Computed values

Ti4Hg2N (Fd-3m) / r2SCAN+rVV10 (remark: the magnetic order is undecided) / total magnetic moment per atom: 0.00 μ_B/atom
Ag8Al8OS15 (C2) / r²SCAN / total magnetic moment per atom: 0.00 μ_B/atom
Cs3Zr2I9 (P6_3/mmc) / r2SCAN+rVV10 / total magnetic moment per atom: 0.00 μ_B/atom
SbSiTe3 (R-3) / HSE06+D3 / total magnetic moment per atom: 0.00 μ_B/atom
CeMnTeO6 (P-31c) / r2SCAN+U / total magnetic moment per atom: 0.56 μ_B/atom
Ca8Ta11PO38 (P2) / r2SCANh / total magnetic moment per atom: 0.00 μ_B/atom
Li4Mo3O8 (C2) / r2SCAN+U / total magnetic moment per atom: 0.00 μ_B/atom
TiVO3 (R-3) / r²SCAN / total magnetic moment per atom: 0.00 μ_B/atom
Ca4Ti3SnSi4O20 (P-1) / HSE06 / total magnetic moment per atom: 0.00 μ_B/atom
CaPt4Ga2 (P4_2/mnm) / PBEsol / total magnetic moment per atom: 0.00 μ_B/atom
MoPt2 (Immm) / r²SCAN / total magnetic moment per atom: 0.00 μ_B/atom
ScZr15Si16 (Cm) / r²SCAN / total magnetic moment per atom: 0.00 μ_B/atom
Hf4ZrC5 (I4/m) / PBEsol / total magnetic moment per atom: 0.00 μ_B/atom
Ca2Pd4As3 (I-4m2) / r²SCAN / total magnetic moment per atom: 0.00 μ_B/atom
V15AgC8 (Cm) / r²SCAN / total magnetic moment per atom: 0.00 μ_B/atom
Al2ZrO5 (Cmcm) / r²SCAN / total magnetic moment per atom: 0.00 μ_B/atom